Simulation summary

According to BEEF-vdW against the same mixture relaxed again, FeCo₄Al [C2/m, #12] (compare: mixture) has an energy in BEEF-vdW above the mixture of its competing phases of 85 meV per atom. At the BEEF-vdW against the same mixture relaxed again level, LaPd₂Ga₃ [P6/mmm, #191] (compare: mixture) shows an energy in BEEF-vdW above the mixture of its competing phases of 17 meV per atom. According to BEEF-vdW against the same mixture relaxed again, HfCuSi₂ [P4/nmm, #129] (compare: mixture) has an energy in BEEF-vdW above the mixture of its competing phases of 3 meV per atom. At the BEEF-vdW against the same mixture relaxed again level, Bi4Au3O12 [Im-3] (compare: mixture) shows an energy in BEEF-vdW above the mixture of its competing phases of 29 meV per atom.